WTi (Cmmm, no. 65), (010) face by r²SCAN -> E_surf 2.54 J m-2
CoCu2YBa2O7 (Ima2, no. 46), (611) face by r²SCAN -> E_surf 0.93 J m-2
AlNiHf (P-62m, no. 189), (11-20) face, NM calculation by r²SCAN -> E_surf 2.23 J m-2
alpha-ZrSi (Pnma), (210) surface by r²SCAN -> E_surf 1.57 J m-2
CaCo2O4 (Pmmn), (201) surface, no spin by r2SCAN+U -> E_surf 1.64 J m-2
ZnCa3O (Pm-3m, no. 221), (100) face by r²SCAN -> E_surf 0.63 J m-2
CaNi2Ge2 (I4/mmm), (001) surface, no spin by r2SCAN+rVV10 -> E_surf 1.38 J m-2
Ag3KS2 (Fd-3m, no. 227), (311) face by r2SCAN+rVV10 -> E_surf 0.45 J m-2
Co7Fe9 (Pm-3m, no. 221), (210) face by r²SCAN -> E_surf 2.94 J m-2
YbSn3 (Pm-3m), (211) surface by r²SCAN -> E_surf 0.61 J m-2
PbKPS4 (Pnma, no. 62), (410) face by r2SCAN+rVV10 -> E_surf 0.30 J m-2
NaAsTe2 (R-3m, no. 166), (10-17) face by r2SCAN+rVV10 -> E_surf 0.37 J m-2
ZrGeO3 (R-3, no. 148), (0001) face by r2SCAN+rVV10 -> E_surf 0.13 J m-2
SnMg7 (P-6m2, no. 187), (20-21) face by r²SCAN -> E_surf 0.67 J m-2
SeO2 (P42/mbc, no. 135), (100) face by r2SCAN+rVV10 -> E_surf 0.45 J m-2
Al4CdP4Se (Cm, no. 8), (30-2) face by r²SCAN -> E_surf 0.86 J m-2
Al2Ho2Ge3 (C2/m, no. 12), (10-1) face by r²SCAN -> E_surf 0.80 J m-2
Li2IrGa (F-43m), (111) surface by r²SCAN -> E_surf 0.95 J m-2
MnCdCa6O8 (P4/mmm, no. 123), (100) face by r2SCAN+U -> E_surf 0.77 J m-2
ZnMgSeS (P3m1, no. 156), (10-10) face by r²SCAN -> E_surf 0.51 J m-2
ErNaF4 (I41/amd, no. 141), (111) face by r²SCAN -> E_surf 0.59 J m-2
Y5Te8 (C2/m, no. 12), (11-1) face by r2SCAN+rVV10 -> E_surf 0.45 J m-2
AuY3O (Pnma, no. 62), (100) face by r2SCAN+rVV10 -> E_surf 1.41 J m-2
HgAg2GeS4 (Pna21, no. 33), (100) face by r²SCAN -> E_surf 0.19 J m-2
CdNa2S2 (P3m1, no. 156), (10-11) face by r2SCAN+rVV10 (remark: may be polar) -> E_surf 0.43 J m-2
RaCaF4 (Cmc21), (041) surface by r2SCAN+rVV10 -> E_surf 0.57 J m-2
Co3Mn2Th (P6/mmm, no. 191), (21-31) face by r²SCAN -> E_surf 1.82 J m-2
MoTa2Ti (F-43m, no. 216), (110) face by r²SCAN -> E_surf 2.40 J m-2
ZrCuSiAs-type ZnLaAsO, (102) face by r²SCAN -> E_surf 0.67 J m-2
Hf2ScN3 (P-3m1, no. 164), (10-13) face by r²SCAN -> E_surf 1.96 J m-2
PdNi2 (Immm, no. 71), (013) face by r²SCAN -> E_surf 1.73 J m-2
Hg2CuBS4 (I-4, no. 82), (102) face by r2SCAN+rVV10 -> E_surf 0.46 J m-2